DFT results

In8P6AsSb (Cm, #8), shear strain of +1.12% between the [001] and [010] directions
functional: DFT-PBE
elastic strain energy: 0.333 meV/atom
tangential stress: 0.342 GPa

Ge2Sb2Te5 (Cm, #8), +1% (001) biaxial strain
functional: DFT-PBE
average in-plane normal stress (+ tensile, − compressive): 0.772 GPa

Hg4Pb4S7Se (Cm, #8), lattice fixed to that of Pb4Cd4S7Se
functional: DFT-PBEsol
average electron effective mass: 0.77 mₑ

BaCrSb2 (I4/mmm)
functional: optB88-vdW
near-Fermi-level density of states (DOS, window half-width ≈ 0.2 eV): 0.757 states/eV per atom
max. atomic spin moment ms: 3.304 μB